Task: estimate the r²SCAN result for F bound to the Si vacancy in orthorhombic Ni₂Si (dinickel silicide) in Pnma (relative to the defect-free crystal, F adjacent to 10 Ni, HF as F source and H₂ as by-product, pure Si as reservoir for the removed Si) (remark: not checked against measurements).
Answer: energy of solution ΔE_sol (ZPE not included) 3.87 eV and ZPE-corrected solution energy 3.78 eV

Q: What does r²SCAN give for a Ta_{Ni} center in cubic NiAl (nickel monoaluminide) in Pm-3m (remark: not checked against measurements)?
A: The dissolution energy of Ta with elemental bulk Ta and Ni as reference states is 3.02 eV.

Q: What does RPBE on r2SCAN geometries give for sodium interstitial in amorphous TaN (relaxed from the largest voids, site-averaged) (remark: not checked against measurements; a learned potential made the glass)?
A: The solution energy referenced to bulk Na is 0.90 eV.

Q: What does optB86b-vdW on r2SCAN geometries give for a Znᵢ center in orthorhombic NiSi (nickel monosilicide) in Pnma (remark: not checked against measurements; it pushes an atom of Ni off its site)?
A: The solution energy of Zn relative to bulk Zn is 2.29 eV.